DFT results

1. cubic ZnMnFe4O8 (#216): r²SCAN+U maximum local magnetic moment 4.00 Bohr magnetons, magnetization 1.14 T, magnetic energy difference ΔE = E_other − E_FM (lowest-energy other order) -113 meV per magnetic atom; vs observed: Mn0.5Zn0.5Fe2O4 (alloy, Fd-3m): saturation magnetisation = 0.25 T (ceramic)
2. monoclinic Mg16Cr7N24S (#6): DFT-HSE06 (remark: the magnetic order is undecided) maximum local magnetic moment 1.57 Bohr magnetons, magnetization 0.17 T, magnetic energy difference ΔE = E_other − E_FM (lowest-energy other order) 2 meV per magnetic atom